Li6HfTi2N6 (space group P-3) / r2SCAN meta-GGA / number of 5d electrons per hafnium atom in filled states: 2.1 / occupied Hf 5d band center relative to the valence band maximum: -3.17 eV / number of 3d electrons per titanium atom in filled states: 2.2 / occupied Ti 3d band center relative to the valence band maximum: -2.79 eV / number of 2p electrons per nitrogen atom in filled states: 4.5 / occupied N 2p band center relative to the valence band maximum: -2.40 eV
Ag3TeI (space group R3) / r2SCAN+rVV10 / number of 4d electrons per silver atom in filled states: 9.9 / occupied Ag 4d band center relative to the valence band maximum: -3.72 eV / number of 5s electrons per tellurium atom in filled states: 1.8 / occupied Te 5s band center relative to the valence band maximum: -11.10 eV / number of 5p electrons per tellurium atom in filled states: 4.7 / occupied Te 5p band center relative to the valence band maximum: -2.39 eV
C10H26O6P2Sn (space group P-1) / r2SCAN+rVV10 / number of 5s electrons per tin atom in filled states: 1.0 / occupied Sn 5s band center relative to the valence band maximum: -5.39 eV / number of 5p electrons per tin atom in filled states: 1.2 / occupied Sn 5p band center relative to the valence band maximum: -3.62 eV / number of 1s electrons per hydrogen atom in filled states: 0.7 / occupied H 1s band center relative to the valence band maximum: -3.91 eV
Hf2ZrCo2 (space group P4/mbm) / r2SCAN meta-GGA / number of 5d electrons per hafnium atom in filled states: 3.1 / centre of gravity of the occupied Hf 5d states with respect to the Fermi energy: -2.15 eV / number of 4d electrons per zirconium atom in filled states: 3.1 / centre of gravity of the occupied Zr 4d states with respect to the Fermi energy: -1.78 eV / number of 3d electrons per cobalt atom in filled states: 7.8 / centre of gravity of the occupied Co 3d states with respect to the Fermi energy: -2.04 eV
Zr6RuSb2 (space group P-62m) / r2SCAN meta-GGA / number of 4d electrons per zirconium atom in filled states: 3.1 / centre of gravity of the occupied Zr 4d states with respect to the Fermi energy: -1.75 eV / number of 4d electrons per ruthenium atom in filled states: 7.3 / centre of gravity of the occupied Ru 4d states with respect to the Fermi energy: -2.59 eV / number of 5s electrons per antimony atom in filled states: 1.5 / centre of gravity of the occupied Sb 5s states with respect to the Fermi energy: -10.20 eV
LaScO2S (space group P4mm) / r2SCAN meta-GGA / number of 2p electrons per oxygen atom in filled states: 4.9 / occupied O 2p band center relative to the valence band maximum: -2.46 eV / number of 3p electrons per sulfur atom in filled states: 4.8 / occupied S 3p band center relative to the valence band maximum: -1.15 eV
Gd2SiAt2 (space group P-3m1) / r2SCAN+rVV10 / number of 6p electrons per astatine atom in filled states: 5.2 / occupied At 6p band center relative to the valence band maximum: -2.99 eV
AgCuRuF6 (space group P42nm) / r2SCAN meta-GGA / number of 4d electrons per silver atom in filled states: 9.9 / occupied Ag 4d band center relative to the valence band maximum: -1.82 eV / number of 3d electrons per copper atom in filled states: 9.5 / occupied Cu 3d band center relative to the valence band maximum: -1.33 eV / number of 4d electrons per ruthenium atom in filled states: 5.8 / occupied Ru 4d band center relative to the valence band maximum: -3.45 eV
EuZnSbF (space group P4/nmm) / r2SCAN meta-GGA / number of 5s electrons per antimony atom in filled states: 1.6 / occupied Sb 5s band center relative to the valence band maximum: -9.94 eV / number of 5p electrons per antimony atom in filled states: 4.3 / occupied Sb 5p band center relative to the valence band maximum: -3.09 eV / number of 2p electrons per fluorine atom in filled states: 5.5 / occupied F 2p band center relative to the valence band maximum: -7.22 eV
Sr2Ir4SnAs3 (space group P-4m2) / r2SCAN meta-GGA / number of 5d electrons per iridium atom in filled states: 8.1 / centre of gravity of the occupied Ir 5d states with respect to the Fermi energy: -3.01 eV / number of 5s electrons per tin atom in filled states: 1.4 / centre of gravity of the occupied Sn 5s states with respect to the Fermi energy: -8.24 eV / number of 5p electrons per tin atom in filled states: 2.7 / centre of gravity of the occupied Sn 5p states with respect to the Fermi energy: -3.96 eV
Sr3Sc2IrO9 (space group P-3m1) / r2SCAN meta-GGA / number of 3d electrons per scandium atom in filled states: 1.3 / occupied Sc 3d band center relative to the valence band maximum: -2.60 eV / number of 5d electrons per iridium atom in filled states: 6.0 / occupied Ir 5d band center relative to the valence band maximum: -5.25 eV / number of 2p electrons per oxygen atom in filled states: 5.0 / occupied O 2p band center relative to the valence band maximum: -2.35 eV
ZrWAl (space group Imma) / r2SCAN meta-GGA / number of 4d electrons per zirconium atom in filled states: 3.0 / centre of gravity of the occupied Zr 4d states with respect to the Fermi energy: -1.75 eV / number of 5d electrons per tungsten atom in filled states: 5.1 / centre of gravity of the occupied W 5d states with respect to the Fermi energy: -2.18 eV / number of 3p electrons per aluminum atom in filled states: 2.4 / centre of gravity of the occupied Al 3p states with respect to the Fermi energy: -3.07 eV
Mg2ZnAsN (space group P4/mmm) / r2SCAN meta-GGA / number of 2p electrons per nitrogen atom in filled states: 5.0 / occupied N 2p band center relative to the valence band maximum: -3.52 eV
CsNaGeF6 (space group Pbcm) / r2SCAN meta-GGA / number of 2p electrons per fluorine atom in filled states: 5.7 / occupied F 2p band center relative to the valence band maximum: -1.44 eV
filled skutterudite NdFe4Sb12 / r2SCAN meta-GGA / number of 5p electrons per antimony atom in filled states: 3.3 / centre of gravity of the occupied Sb 5p states with respect to the Fermi energy: -3.25 eV
CsCdMnCl6 (space group C2) / r2SCAN+U+rVV10 / number of 5p electrons per cesium atom in filled states: 6.0 / occupied Cs 5p band center relative to the valence band maximum: -6.39 eV / number of 4d electrons per cadmium atom in filled states: 10 / occupied Cd 4d band center relative to the valence band maximum: -6.79 eV / number of 3d electrons per manganese atom in filled states: 5.0 / occupied Mn 3d band center relative to the valence band maximum: -3.64 eV